MACE-MPA-0 (machine-learned potential) run on trigonal TiGe3O8 (space group P3m1) (remark: doubtful: the cell and its end members may not have kept one structure) finished: energy of mixing from TiO2 and GeO2 in the P63/mmc structure = -15.38 meV/atom